transition-state theory on optB88-vdW//r²SCAN+rVV10 predicts that tetrakis(tert-butoxo)hafnium adsorbed on a full inhibitor layer of bis(dimethylamino)dimethylsilane (bound by SiMe2(NMe2)2 + H* → SiC4H12N* + C2H7N; 2.1 per nm²) on amorphous SiO2 with 4.1 OH per nm² (1.45 nm² cell) (remark: not checked against measurements; crowded by its periodic images; one patch of a glass that a learned potential made; the slab has a lower form; with estimated vibrations) has a Arrhenius activation energy of molecular desorption (250 °C) of 1.25 eV, a log10 of the rate constant of molecular desorption in s⁻¹ (150 °C) of 6.0, a log10 of the rate constant of molecular desorption in s⁻¹ (250 °C) of 8.8 and a log10 of the rate constant of molecular desorption in s⁻¹ (350 °C) of 10.7.